## m-HfO₂, Be atom occupying a Hf lattice site (BeHf), charge 0, atom: O with 1 O at 1.49 Å and 1 Hf at 2.13 Å, 1.9 Å from the defect
PBEsol ΔSCF on r²SCAN geometries results
remark: such values missed their lab check; metastable, as the same atoms form a lower defect
O 1s core-level shift relative to the same site in the perfect crystal: 1.45 eV
O 1s binding energy minus its site-averaged value in the defect-free lattice: 1.21 eV

## amorphous InGaZnO4, O atom (neighbours Ga at 1.81 Å (which has 4 O), Zn at 1.97 Å (5 O), In at 2.12 Å (4 O); 3.86 Å from the defect) at interstitial H (charge -1; as H on metal; nearest metals In at 1.8 Å, In at 2.2 Å, Zn at 2.4 Å, Ga at 3.1 Å and Ga at 3.3 Å)
LAK ΔSCF on r²SCAN geometries results
remark: not checked against measurements; a learned potential made the glass; usually not the lowest form at this charge; includes a lasting rearrangement of the glass; without the cell's charged background, about 0.2 eV higher per unit of positive charge
core-electron binding energy shift ΔCEBE of O 1s from the O mean in the defect-free film: -0.12 eV

## amorphous Ga-Zn oxide (Ga:Zn = 1:1), O atom (neighbours Ga at 1.81 Å (which has 5 O), Ga at 1.84 Å (4 O), Zn at 2.06 Å (4 O)), defect-free, quenched sample 3
HSE06 ΔSCF on r²SCAN geometries results
remark: not checked against measurements; a learned potential made the glass
core-electron binding energy shift ΔCEBE of O 1s from the O mean in the defect-free film: -0.51 eV

## bare Cu(111) surface, O atom (bonded to C and Si; one of 2 alike) of intact adsorbed SiPh(OMe)3, coverage 0.67 per nm²
r²SCAN ΔSCF on r²SCAN+rVV10 geometries results
remark: not checked against measurements; the hole is probably overscreened in this small cell; a charge-transfer final state, so the main line may lie higher
core-level O 1s binding-energy shift (relative to O bonded to C and Si in gaseous SiPh(OMe)3, after adding the adsorbate-free surface's work function): 0.27 eV
final-state (screening) part of the O 1s shift (relative to O bonded to C and Si in gaseous SiPh(OMe)3, after adding the adsorbate-free surface's work function): -1.50 eV

## clean hexagonal La₂O₃(0001), surface O atom (bonded to H and 3 La; donating an H bond to Br; 0.4 Å above the adsorbate-free surface's top heavy atom) beside reacted HBr (split into Br (on La) and H (on O)), coverage 0.83 per nm²
HSE06 ΔSCF on r²SCAN+rVV10 geometries results
remark: its lab check passed, but had no case like this; the substrate's O line converged slowly; other products may be lower; a little less sure, as it converged slowly
binding energy offset of the oxygen 1s photoemission peak from the substrate's own peak: 2.58 eV

## amorphous indium-zinc oxide (1:5 In:Zn), O atom (neighbours Zn at 1.98 Å (which has 4 O), Zn at 2.01 Å (4 O), Zn at 2.02 Å (4 O), Zn at 2.14 Å (4 O), Zn at 2.24 Å (4 O); 2.37 Å from the defect) at an O vacancy (charge +2; the missing O was bonded to 4 Zn; nearest metals Zn at 1.7 Å, Zn at 2.4 Å, Zn at 2.7 Å, Zn at 2.9 Å and In at 3.1 Å)
r²SCAN ΔSCF results
remark: not checked against measurements; a learned potential made the glass; includes a lasting rearrangement of the glass; without the cell's charged background, about 0.2 eV higher per unit of positive charge
core-electron binding energy shift ΔCEBE of O 1s from the O mean in the defect-free film: 0.51 eV

## amorphous In-Ga-Zn-O (In:Ga:Zn = 2:3:1), O atom (neighbours Ga at 1.83 Å (which has 4 O), Ga at 1.92 Å (5 O), In at 2.40 Å (6 O)), defect-free, quenched sample 4
r²SCAN ΔSCF results
remark: not checked against measurements; a learned potential made the glass
core-electron binding energy shift ΔCEBE of O 1s from the O mean in the defect-free film: -0.24 eV

## amorphous In-Ga-Zn-O (In:Ga:Zn = 1:1:4), O atom (neighbours Zn at 1.99 Å (which has 4 O), Zn at 2.07 Å (3 O), In at 2.11 Å (5 O), In at 2.22 Å (6 O); 3.22 Å from the defect) at an O vacancy (charge 0; the missing O was bonded to 4 Zn; nearest metals Zn at 1.6 Å, Zn at 1.7 Å, Zn at 1.8 Å, Zn at 1.8 Å and Ga at 3.5 Å)
LAK ΔSCF on r²SCAN geometries results
remark: not checked against measurements; a learned potential made the glass
core-electron binding energy shift ΔCEBE of O 1s from the O mean in the defect-free film: 0.05 eV

## Al₂O₃ on (0001)-oriented GaN, O atom (bonded to 3 Al at 1.78 to 1.85 Å; 3.5 Å from the defect's centre; 1.4 Å into the amorphous Al2O3 from the interface at the N face (000-1) of GaN) at an N dangling bond (backed by three Ga) with O in place of the N (charge 0; 1.2 Å into the GaN from the interface at the N face (000-1) of GaN) in a stack
r²SCAN ΔSCF on HSE06 geometries results
remark: atoms' shifts narrowly missed their lab check; one small model of the interface; the glass has partly ordered
O 1s core-level shift with respect to the mean binding energy in the interior of a-Al₂O₃ without the defect: 0.66 eV

## amorphous SiO₂ with an amorphous HfO₂ overlayer, O atom (bonded to 1 Si at 1.59 Å and 1 Hf at 2.02 Å with an angle of 160°; 5.0 Å from the defect's centre; 0.2 Å into the amorphous SiO2 from the interface) at interstitial O (charge -2; 1.4 Å into the amorphous SiO2 from the interface) in a stack
HSE06 ΔSCF results
remark: atoms' shifts narrowly missed their lab check; one small model of the interface; includes a wider rearrangement of the stack; a lower structure may be missing
O 1s CLS vs. the same atom with the defect absent: -0.41 eV

## rhombohedral perovskite LaAlO3, bismuth atom occupying an aluminum lattice site, charge 0, atom: O with 1 Al at 1.78 Å, 1 Bi at 2.20 Å and 4 La at 2.40 to 3.26 Å, 2.2 Å from the defect
r²SCAN ΔSCF results
remark: such values missed their lab check
O 1s core-level binding energy shift from the defect-free crystal: -0.57 eV
initial-state contribution to the O 1s core-level shift relative to the perfect crystal: -0.25 eV
final-state relaxation contribution to the O 1s BE shift from the perfect-lattice value: -0.32 eV

## Si₄O₅N₂ on (001)-oriented Si, O atom (bonded to 2 Si at 1.61 to 1.64 Å with an angle of 152°; 3.4 Å from the defect's centre; 0.6 Å into the amorphous Si4O5N2 from the interface) at an O vacancy with added H (charge +1; 0.1 Å into the Si from the interface) in a stack
HSE06 ΔSCF results
remark: atoms' shifts narrowly missed their lab check; one small model of the interface
O 1s CLS vs. the same atom with the defect absent: 0.73 eV

## silanol-terminated SiO₂ (α-cristobalite, (101) face) with 4.9 single ≡Si–OH sites per nm², O atom (in ClH2NOV; bonded to V; accepting 2 H bonds from O) of the adsorbed product of the step O-VOCl2* + NH3 → O-VOCl(NH2)* + HCl (earlier: VOCl3 binds at O-H and loses Cl as HCl), coverage 0.61 per nm²
r²SCAN ΔSCF on r²SCAN+rVV10 geometries results
remark: not checked against measurements; the product may have lower forms
O 1s core-electron binding energy shift (ΔCEBE) relative to O bound to V in an isolated VOCl₃ molecule: -1.13 eV
initial-state term of ΔEB(O 1s) relative to O attached to V in VOCl₃ gas: -0.51 eV
final-state term of ΔBE(O 1s) vs. gas-phase VOCl₃ (reference O bonded to V): -0.62 eV

## alpha-SnO (P4/nmm), F on O's site next to Na on Sn's site, charge 0, atom: O with 3 Sn at 2.14 to 2.16 Å and 1 Na at 2.27 Å, 2.3 Å from the defect
PBEsol ΔSCF on r²SCAN geometries results
remark: such values missed their lab check
O 1s core-level binding energy shift from the defect-free crystal: -0.31 eV

## pristine bixbyite-type Y₂O₃(111), O atom (in CH3O; bonded to C, and to 2 Y of the surface) of reacted MeOH (split into CH3O (on Y) and H (on O)), coverage 0.52 per nm²
HSE06 ΔSCF on r²SCAN+rVV10 geometries results
remark: not checked against measurements; other products may be lower
ΔBE(O 1s) vs. O bonded to H and C in MeOH(g): -3.54 eV

## amorphous Al2O3 on amorphous InGaZn4O7, added O atom (bonded to 2 Al at 1.75 to 1.83 Å and 1 In at 2.29 Å; 1.4 Å into the amorphous Al2O3 from the interface) at interstitial O (charge 0; 1.4 Å into the amorphous Al2O3 from the interface) in a stack
PBEsol ΔSCF on HSE06 geometries results
remark: atoms' shifts narrowly missed their lab check; one small model of the interface; includes a wider rearrangement of the stack; atoms move off their sites
O 1s core-level shift with respect to the mean binding energy in the interior of a-Al₂O₃ without the defect: -0.24 eV
O 1s binding energy shift due to initial-state effects, relative to the line averaged over the interior of the amorphous Al₂O₃ before the defect is introduced: 0.20 eV
core-hole screening part of the oxygen 1s XPS peak shift from the mean position inside the defect-free amorphous Al₂O₃ layer: -0.44 eV

## SiO₂ on (110)-oriented Si, O atom (bonded to 2 Si at 1.61 to 1.62 Å with an angle of 165°; 2.4 Å from the defect's centre; 3.0 Å into the amorphous SiO2 from the interface) at an O vacancy (charge 0; 0.9 Å into the amorphous SiO2 from the interface) in a stack
r²SCAN ΔSCF on HSE06 geometries results
remark: atoms' shifts narrowly missed their lab check; one small model of the interface
O 1s core-level shift with respect to the mean binding energy in the interior of a-SiO₂ without the defect: -0.27 eV

## single-layer MoS₂ with an amorphous HfO₂ overlayer, O atom (bonded to 3 Hf at 2.03 to 2.19 Å; 4.4 Å from the defect's centre; 6.6 Å into the amorphous HfO2 from the interface) at an O vacancy (charge +2; 5.1 Å into the amorphous HfO2 from the interface) in a stack
HSE06 ΔSCF on HSE06+D3(BJ) geometries results
remark: atoms' shifts narrowly missed their lab check; one small model of the interface; includes a wider rearrangement of the stack
O 1s CLS vs. the same atom with the defect absent: 0.98 eV

## amorphous HfO2 on amorphous InGaZn4O7, O atom (bonded to 1 H at 1.00 Å and 2 Hf at 2.07 to 2.21 Å; bonded to the added H; 2.2 Å into the amorphous HfO2 from the interface) at an O vacancy with added 2 H (charge +4; 1.8 Å into the amorphous HfO2 from the interface) in a stack
r²SCAN ΔSCF on HSE06 geometries results
remark: atoms' shifts narrowly missed their lab check; one small model of the interface; includes a wider rearrangement of the stack; the passivant doesn't stay bonded at the defect
O 1s CLS vs. the same atom with the defect absent: 2.30 eV

## HfO2/SiO2 on Si(001), O atom (bonded to 3 Hf at 2.03 to 2.17 Å; 5.2 Å from the defect's centre; 1.1 Å into the amorphous HfO2 from the SiO2/HfO2 interface nearest the channel's upper face) at an O vacancy (charge 0; 0.1 Å into the amorphous SiO2 from the SiO2/HfO2 interface nearest the channel's upper face) in a stack
r²SCAN ΔSCF on HSE06 geometries results
remark: atoms' shifts narrowly missed their lab check; one small model of the interface
O 1s CLS vs. the same atom with the defect absent: 0.03 eV

## bare Ru(0001), O atom (bonded to C and Si, and to Ru of the surface; one of 2 alike) of intact adsorbed Si(nPr)(OMe)3, coverage 0.63 per nm²
RPBE ΔSCF on r²SCAN+rVV10 geometries results
remark: not checked against measurements
core-level O 1s binding-energy shift (relative to O bonded to C and Si in gaseous Si(nPr)(OMe)3, after adding the adsorbate-free surface's work function): 0.03 eV

## amorphous indium-zinc oxide (1:2 In:Zn), O atom (neighbours Zn at 1.91 Å (which has 3 O), Zn at 2.00 Å (5 O), Zn at 2.04 Å (4 O), Zn at 2.20 Å (5 O); 2.49 Å from the defect) at an O vacancy holding one H (charge +1; as H on metal; the missing O was bonded to 4 Zn; nearest metals Zn at 1.8 Å, Zn at 1.8 Å, Zn at 2.0 Å, Zn at 2.4 Å and Zn at 3.1 Å)
r²SCAN ΔSCF results
remark: not checked against measurements; a learned potential made the glass; without the cell's charged background, about 0.2 eV higher per unit of positive charge
core-electron binding energy shift ΔCEBE of O 1s from the O mean in the defect-free film: 0.23 eV

## Cl:Si₀.₅Ge₀.₅(100)-(2×1) with both atoms of every dimer singly Cl-terminated, O atom (bonded to 2 Si of the surface) of adsorbed atomic O, coverage 0.82 per nm²
r²SCAN ΔSCF on r²SCAN+rVV10 geometries results
remark: not checked against measurements; one random arrangement of the alloy; a bond of the surface opens
ΔEB(O 1s) relative to O bound to 2 H in H₂O(g): -2.73 eV
initial-state term of ΔEB(O 1s) relative to O attached to 2 H in H₂O gas: 1.59 eV
screening term in ΔEB(O 1s) relative to O bound to 2 H in H₂O(g): -4.32 eV

## orthorhombic Hf0.5Zr0.5O2(100) on amorphous SiO2, O atom (bonded to 1 H at 1.01 Å, 1 Si at 1.71 Å and 1 Zr at 2.25 Å; bonded to the added H; 0.4 Å into the amorphous SiO2 from the interface) at an O vacancy with added 2 H (charge +4; 0.4 Å into the amorphous SiO2 from the interface) in a stack
r²SCAN ΔSCF on HSE06 geometries results
remark: atoms' shifts narrowly missed their lab check; one small model of the interface; the alloy is an ordered stand-in; the passivant doesn't stay bonded at the defect; includes this model's interface dipole
O 1s binding-energy shift relative to the defect-free orthorhombic Hf₀.₅Zr₀.₅O₂ mean line: 3.61 eV

## SiO2 on Si0.75Ge0.25(110) strained to Si, O atom (bonded to 1 H at 0.97 Å and 2 Si at 1.74 to 1.87 Å; bonded to the added H; 1.0 Å into the amorphous SiO2 from the interface) at interstitial H (charge +1; 1.2 Å into the amorphous SiO2 from the interface) in a stack
HSE06 ΔSCF results
remark: atoms' shifts narrowly missed their lab check; one small model of the interface
O 1s core-level shift with respect to the mean binding energy in the interior of a-SiO₂ without the defect: 2.39 eV

## bare θ-TaN(0001), ending in Ta, O atom (bonded to 3 Ta of the surface; one of 2 alike) of reacted MoO2Cl2 (split into ClMo (on Ta), 2 × O (on Ta) and Cl (on Ta)), coverage 1.12 per nm²
RPBE ΔSCF on r²SCAN+rVV10 geometries results
remark: not checked against measurements; the surface is metastable, as it has a lower form; other products may be lower
ΔBE(O 1s) vs. O bonded to Mo in MoO₂Cl₂(g) (adsorbate-free surface work function Φ added): -2.84 eV

## surface-hydroxylated anatase TiO₂(001) (4.7 OH_t/nm²), O atom (in C4H13N2OTi; bonded to H and Ti; donating an H bond to O) of the adsorbed product of the step O-Ti(NMe2)3* + OH → O-Ti(NMe2)2(OH)* + NMe2 (earlier: Ti(NMe2)4 binds at O-H and loses NMe2 as HNMe2), coverage 0.78 per nm²
HSE06 ΔSCF on r²SCAN+rVV10 geometries results
remark: not checked against measurements; the real surface's full reconstruction is left out; the product may have lower forms
ΔEB(O 1s) relative to O bound to 2 H in H₂O(g): -3.71 eV

## amorphous indium-gallium oxide (1:2 In:Ga), O atom (of those within 4 Å) whose 1s level changes most at an O vacancy holding one H (charge -1; with two electrons trapped on metals)
r²SCAN ΔSCF results
remark: not checked against measurements; a learned potential made the glass; without the cell's charged background, about 0.2 eV higher per unit of positive charge; some sites may ionize in a larger cell; some sites aren't minima in HSE06; some sites include a lasting rearrangement of the glass; most sites are probably less stable than at charge +1
relative O 1s binding energy (O mean in the defect-free film set to zero), mean across the 8 sites with 1 In + 2 Ga coordination: -0.08 eV

## clean α-Al₂O₃(1-102) surface, O atom (bonded to C, and to Al of the surface; accepting an H bond from O) of intact adsorbed acetylacetone (enol), coverage 0.82 per nm²
HSE06 ΔSCF on r²SCAN+rVV10 geometries results
remark: not checked against measurements; at best metastable, as a reacted form is lower
shift in oxygen 1s binding energy from that of oxygen bonded to carbon in acetylacetone vapor: 1.10 eV

## amorphous In-Ga-Zn-O (In:Ga:Zn = 2:1:3), O atom (neighbours Zn at 1.94 Å (which has 4 O), Ga at 1.99 Å (5 O), Zn at 2.16 Å (5 O), In at 2.27 Å (6 O)), defect-free, quenched sample 6
LAK ΔSCF on r²SCAN geometries results
remark: not checked against measurements; a learned potential made the glass
core-electron binding energy shift ΔCEBE of O 1s from the O mean in the defect-free film: -0.65 eV

## amorphous gallium-zinc oxide (2:1 Ga:Zn), O atom (neighbours Ga at 1.86 Å (which has 4 O), Ga at 1.87 Å (4 O), Zn at 1.98 Å (4 O); 2.4 Å from the defect) at an O vacancy (charge +2; the missing O was bonded to 2 Ga and 1 Zn; nearest metals Zn at 1.7 Å, Ga at 2.2 Å, Ga at 2.6 Å, Ga at 3.1 Å and Zn at 3.1 Å)
r²SCAN ΔSCF results
remark: not checked against measurements; a learned potential made the glass; includes a lasting rearrangement of the glass; without the cell's charged background, about 0.2 eV higher per unit of positive charge
core-electron binding energy shift ΔCEBE of O 1s from the O mean in the defect-free film: 0.60 eV

## amorphous indium-zinc oxide (1:1 In:Zn), hydroxyl's O at interstitial H (charge +1)
HSE06 ΔSCF on r²SCAN geometries results
remark: a learned potential made the glass; without the cell's charged background, about 0.2 eV higher per unit of positive charge; some sites aren't minima in HSE06; some sites include a lasting rearrangement of the glass
avg. ΔBE(O 1s) (4 sites bonded to 3 Zn, vs. mean O BE of the defect-free film): 1.39 eV